Computed values

We ran DFT-r2SCAN on oxygen interstitial defect in amorphous In-Ga-Zn oxide of metal composition In:Ga:Zn = 3:1:2 (at a site where it rests at charge 0 as a peroxide ion, with O bonded to Ga at 1.92 Å, Zn at 1.98 Å, and O bonded to Ga at 2.02 Å, Ga at 2.09 Å) (remark: a learned potential made the glass; not checked against measurements, and a related check on crystals missed; a single hole may be bound too weakly; one site in one model) and found that its transition level below conduction band (0/-1) is 0.11 eV, its transition level below conduction band (-1/-2) is 0.80 eV, its transition level above valence band (0/-1) is 0.96 eV and its transition level above valence band (-1/-2) is 0.28 eV.

When oxygen vacancy in amorphous In–Zn–O (In:Zn = 1:1) (mean over sites) is calculated with DFT-HSE06 (remark: a learned potential made the glass; not checked against measurements; the RPA puts such levels lower in energy; leaves out sites that trap nothing, so probably too deep for the whole film; some of its traps are shallow in r2SCAN, and may ionise in a larger cell), the transition level below conduction band (+2/0) is -0.28 eV, the transition level below conduction band (+2/0, after any downhill hop at each charge) is -0.42 eV and the transition level below conduction band (+2/0, with both charges kept at one site) is -0.13 eV.

We ran DD-PBE0 on the N-for-O substitution in amorphous In-Ga oxide with 1 In to every 1 Ga (mean over sites) (remark: a learned potential made the glass; not checked against measurements, and a related check on crystals missed; a single hole may be bound too weakly) and found that its transition level below conduction band (+1/0) is 1.04 eV, its transition level below conduction band (0/-1) is 1.22 eV, its transition level above valence band (+1/0) is 2.56 eV and its transition level above valence band (0/-1) is 2.37 eV.

When a substitutional nitrogen impurity (N_O) in amorphous In-Ga-Zn-O of composition In:Ga:Zn = 1:1:2 (at an O site originally bonded to Zn at 1.93 Å, Zn at 2.01 Å, In at 2.08 Å, Zn at 2.11 Å) is calculated with DFT-HSE06 (remark: a learned potential made the glass; not checked against measurements, and a related check on crystals missed; a single hole may be bound too weakly; one site in one model), the transition level below conduction band (+1/0) is 0.75 eV, the transition level below conduction band (0/-1) is 0.61 eV, the transition level above valence band (+1/0) is 1.76 eV and the transition level above valence band (0/-1) is 1.90 eV.

We ran DFT-r2SCAN on the O2 interstitial in amorphous In-Zn oxide with a cation ratio of In:Zn = 5:1 (at a site beside a void where it rests at charge 0 as a triplet O2 molecule, with O bonded to In at 2.64 Å, and O bonded to In at 2.47 Å) (remark: a learned potential made the glass; not checked against measurements, and a related check on crystals missed; one site in one model; includes a lasting rearrangement of the glass) and found that its transition level below conduction band (0/-2) is 0.10 eV and its transition level below conduction band (-1/-2) is -0.10 eV.

When interstitial O in amorphous Ga2O3 (at a site where it rests at charge 0 as a peroxide ion, with O bonded to Ga at 1.93 Å, Ga at 1.95 Å, and O bonded to Ga at 1.93 Å) is calculated with DD-PBE0 (remark: a learned potential made the glass; not checked against measurements, and a related check on crystals missed; a single hole may be bound too weakly; one site in one model), the transition level below conduction band (0/-1) is 1.56 eV, the transition level below conduction band (-1/-2) is 1.96 eV, the transition level above valence band (0/-1) is 3.40 eV and the transition level above valence band (-1/-2) is 3.00 eV.

We ran DFT-HSE06 on interstitial oxygen in low-density amorphous InGaZnO4 (5.53 g/cm³) (at a site where it rests at charge 0 as a peroxide ion, with O bonded to Zn at 2.00 Å, In at 2.12 Å, Zn at 2.35 Å, In at 2.64 Å, and O bonded to In at 2.09 Å) (remark: a learned potential made the glass; not checked against measurements, and a related check on crystals missed; the RPA puts such levels lower in energy; one site in one model) and found that its transition level below conduction band (0/-2) is 1.52 eV.

We ran DFT-HSE06 on oxygen interstitial defect in amorphous In-Ga-Zn oxide of metal composition In:Ga:Zn = 1:3:2 (at a site where it rests at charge 0 as a peroxide ion, with O bonded to Ga at 1.89 Å, In at 2.13 Å, and O bonded to Ga at 1.93 Å, In at 2.55 Å) (remark: a learned potential made the glass; not checked against measurements, and a related check on crystals missed; a single hole may be bound too weakly; one site in one model) and found that its transition level below conduction band (0/-1) is 0.71 eV, its transition level below conduction band (-1/-2) is 1.73 eV, its transition level above valence band (0/-1) is 2.02 eV and its transition level above valence band (-1/-2) is 0.99 eV.

We ran HSE06 (relaxed in HSE06) on O_i defect in amorphous Ga-Zn oxide, cation ratio Ga:Zn = 5:1 (at a site where it rests at charge 0 as a peroxide ion, with O bonded to Ga at 1.94 Å, Ga at 2.27 Å, and O bonded to Ga at 1.92 Å, Zn at 2.25 Å, Ga at 2.32 Å) (remark: a learned potential made the glass; not checked against measurements, and a related check on crystals missed; the RPA puts such levels lower in energy; one site in one model) and found that its transition level below conduction band (0/-2) is 1.88 eV.

We ran DD-PBE0 on F on O's site in amorphous In-Ga-Zn oxide (In:Ga:Zn = 3:1:1) (at an O site originally bonded to Zn at 1.92 Å, In at 2.06 Å, In at 2.08 Å) (remark: a learned potential made the glass; not checked against measurements; one site in one model; the ion has left its site, so it's more like an interstitial near a neutral vacancy) and found that its transition level below conduction band (+1/-1) is -0.20 eV.

We ran r2SCAN+rVV10 on bromine ad-atom on a free-standing single sheet of hexagonal BN (remark: the conduction band edge is a weakly bound state; such values missed their lab check) and found that its transition level below conduction band (+1/0) is 6.14 eV and its transition level below conduction band (0/-1) is 3.16 eV.

When an interstitial O2 in amorphous InGaZnO_x (In:Ga:Zn = 5:1:6) (at a site beside a void where it rests at charge 0 as a triplet O2 molecule, with O bonded to no metal, and O bonded to no metal) is calculated with DFT-r2SCAN (remark: a learned potential made the glass; not checked against measurements, and a related check on crystals missed; one site in one model), the transition level below conduction band (0/-1) is 0.44 eV.

When hydrogen interstitial defect in amorphous In-Ga-Zn oxide of metal composition In:Ga:Zn = 1:2:1 (171-atom sample no. 7) is calculated with DD-PBE0 (remark: a learned potential made the glass; not checked against measurements), the transition level below conduction band (+1/-1, between each charge's most stable site, counting only the hydride at -1) is -0.08 eV and the transition level below conduction band (+1/-1, between each charge's most stable site) is -0.08 eV.

When the N-for-O substitution in amorphous Ga-Zn oxide with 1 Ga to every 5 Zn (at an O site originally bonded to Ga at 1.82 Å, Zn at 1.94 Å, Zn at 2.07 Å, Zn at 2.11 Å) is calculated with DFT-r2SCAN (remark: a learned potential made the glass; not checked against measurements, and a related check on crystals missed; a single hole may be bound too weakly; one site in one model; includes a lasting rearrangement of the glass), the transition level below conduction band (+1/0) is 0.66 eV, the transition level below conduction band (0/-1) is 0.65 eV, the transition level above valence band (+1/0) is 0.71 eV and the transition level above valence band (0/-1) is 0.73 eV.

When a substitutional fluorine impurity (F_O) in amorphous In-Ga-Zn-O of composition In:Ga:Zn = 1:4:1 (at an O site originally bonded to Ga at 1.81 Å, Ga at 1.87 Å, Zn at 1.94 Å) is calculated with DD-PBE0 (remark: a learned potential made the glass; not checked against measurements; one site in one model), the transition level below conduction band (+1/-1) is -0.05 eV.

When O_i defect in amorphous In-Ga oxide, cation ratio In:Ga = 1:5 (at a site where it rests at charge 0 as a peroxide ion, with O bonded to Ga at 1.94 Å, Ga at 1.95 Å, and O bonded to Ga at 1.94 Å) is calculated with HSE06 (relaxed in HSE06) (remark: a learned potential made the glass; not checked against measurements, and a related check on crystals missed; the RPA puts such levels lower in energy; one site in one model; includes a lasting rearrangement of the glass), the transition level below conduction band (0/-2) is 1.28 eV.

When F on O's site in amorphous In-Ga-Zn oxide (In:Ga:Zn = 5:1:3) (at an O site originally bonded to Zn at 2.06 Å, In at 2.09 Å, In at 2.12 Å, In at 2.46 Å) is calculated with DFT-r2SCAN (remark: a learned potential made the glass; not checked against measurements; one site in one model; in a larger cell the conduction band may take its electrons), the transition level below conduction band (+1/-1) is -0.99 eV.

When a substitutional fluorine impurity (F_O) in amorphous In-Ga-Zn-O of composition In:Ga:Zn = 3:2:1 (mean over sites) is calculated with DD-PBE0 (remark: a learned potential made the glass; not checked against measurements; some of its traps are shallow in r2SCAN, and may ionise in a larger cell), the transition level below conduction band (+1/-1) is -0.51 eV.

When hydrogen interstitial defect in amorphous In-Ga-Zn oxide of metal composition In:Ga:Zn = 10:1:1 (mean over sites) is calculated with DFT-r2SCAN (remark: a learned potential made the glass; not checked against measurements; the RPA puts such levels lower in energy; some of its traps are shallow in r2SCAN, and may ionise in a larger cell), the transition level below conduction band (+1/-1) is -1.25 eV and the transition level below conduction band (+1/-1, after any downhill hop at each charge) is -1.26 eV.

We ran DD-PBE0 on N on O's site in amorphous Ga-Zn oxide (Ga:Zn = 1:1) (at an O site originally bonded to Ga at 1.83 Å, Ga at 1.88 Å, Zn at 1.99 Å) (remark: a learned potential made the glass; not checked against measurements, and a related check on crystals missed; a single hole may be bound too weakly; one site in one model) and found that its transition level below conduction band (+1/0) is 2.01 eV, its transition level below conduction band (0/-1) is 1.66 eV, its transition level above valence band (+1/0) is 2.23 eV and its transition level above valence band (0/-1) is 2.57 eV.

When the Cl-for-O substitution in amorphous In-Ga oxide with 2 In to every 1 Ga (at an O site originally bonded to In at 2.08 Å, In at 2.14 Å, In at 2.15 Å, In at 2.40 Å) is calculated with HISS (remark: a learned potential made the glass; not checked against measurements; one site in one model; includes a lasting rearrangement of the glass), the transition level below conduction band (+1/-1) is -0.47 eV.

When N on O's site in amorphous Ga-Zn oxide (Ga:Zn = 1:2) (at an O site originally bonded to Ga at 1.82 Å, Zn at 1.92 Å, Zn at 1.99 Å) is calculated with HSE06 (relaxed in HSE06) (remark: a learned potential made the glass; not checked against measurements, and a related check on crystals missed; the RPA puts such levels lower in energy; one site in one model), the transition level below conduction band (+1/-1) is 1.36 eV.

We ran HSE06 (relaxed in HSE06) on a substitutional nitrogen impurity (N_O) in amorphous In-Ga-Zn-O of composition In:Ga:Zn = 4:1:1 (at an O site originally bonded to In at 2.12 Å, In at 2.15 Å, In at 2.17 Å, In at 2.20 Å) (remark: a learned potential made the glass; not checked against measurements, and a related check on crystals missed; the RPA puts such levels lower in energy; one site in one model) and found that its transition level below conduction band (+1/-1) is 0.66 eV.

When N on O's site in amorphous Ga-Zn oxide (Ga:Zn = 2:1) (at an O site originally bonded to Ga at 1.85 Å, Ga at 1.90 Å, Ga at 1.90 Å) is calculated with DFT-r2SCAN (remark: a learned potential made the glass; not checked against measurements, and a related check on crystals missed; a single hole may be bound too weakly; one site in one model), the transition level below conduction band (+1/0) is 1.18 eV, the transition level below conduction band (0/-1) is 1.38 eV, the transition level above valence band (+1/0) is 0.85 eV and the transition level above valence band (0/-1) is 0.66 eV.

We ran HISS on O_i defect in amorphous In-Zn oxide, cation ratio In:Zn = 1:5 (at a site where it rests at charge 0 as a peroxide ion, with O bonded to In at 2.19 Å, Zn at 2.32 Å, and O bonded to Zn at 1.99 Å, Zn at 2.02 Å, In at 2.34 Å) (remark: a learned potential made the glass; not checked against measurements, and a related check on crystals missed; a single hole may be bound too weakly; one site in one model; includes a lasting rearrangement of the glass) and found that its transition level below conduction band (0/-1) is 1.54 eV and its transition level above valence band (0/-1) is 1.39 eV.

We ran DD-PBE0 on an O vacancy in amorphous In2O3 (180-atom sample no. 2) (remark: a learned potential made the glass; not checked against measurements) and found that its transition level below conduction band (+2/0, between each charge's most stable site) is -0.33 eV.

We ran DFT-HSE06 on the N-for-O substitution in amorphous In-Zn oxide with 2 In to every 1 Zn (mean over 3 sites with 3 In around the replaced O) (remark: a learned potential made the glass; not checked against measurements, and a related check on crystals missed; the RPA puts such levels lower in energy) and found that its transition level below conduction band (+1/-1) is 0.33 eV.

When a substitutional nitrogen impurity (N_O) in amorphous In-Ga-Zn-O of composition In:Ga:Zn = 1:1:4 (at an O site originally bonded to Zn at 1.94 Å, Zn at 1.99 Å, Zn at 2.01 Å, Zn at 2.02 Å) is calculated with DFT-HSE06 (remark: a learned potential made the glass; not checked against measurements, and a related check on crystals missed; the RPA puts such levels lower in energy; one site in one model; may include the glass's own relaxation; includes a lasting rearrangement of the glass), the transition level below conduction band (+1/-1) is 0.74 eV.

When hydrogen interstitial defect in amorphous In-Ga-Zn oxide of metal composition In:Ga:Zn = 2:1:2 (161-atom sample no. 1) is calculated with HSE06 (relaxed in HSE06) (remark: a learned potential made the glass; not checked against measurements; the RPA puts such levels lower in energy), the transition level below conduction band (+1/-1, between each charge's most stable site, counting only the hydride at -1) is -1.04 eV and the transition level below conduction band (+1/-1, between each charge's most stable site) is -0.67 eV.

When an O vacancy in amorphous In-Zn oxide (In:Zn = 1:3) (mean over sites) is calculated with DFT-r2SCAN (remark: a learned potential made the glass; not checked against measurements; the RPA puts such levels lower in energy; leaves out sites that trap nothing, so probably too deep for the whole film; some of its traps are shallow in r2SCAN, and may ionise in a larger cell), the transition level below conduction band (+2/0) is -0.49 eV, the transition level below conduction band (+2/0, after any downhill hop at each charge) is -0.60 eV and the transition level below conduction band (+2/0, with both charges kept at one site) is -0.35 eV.

When an O vacancy in amorphous In-Ga-Zn oxide (In:Ga:Zn = 2:1:3) (mean over 4 sites with 3 In + 1 Zn around the O site) is calculated with DFT-HSE06 (remark: a learned potential made the glass; not checked against measurements; the RPA puts such levels lower in energy; leaves out sites that trap nothing; some of its traps are shallow in r2SCAN, and may ionise in a larger cell), the transition level below conduction band (+2/0) is -0.19 eV, the transition level below conduction band (+2/0, after any downhill hop at each charge) is -0.74 eV and the transition level below conduction band (+2/0, with both charges kept at one site) is -0.15 eV.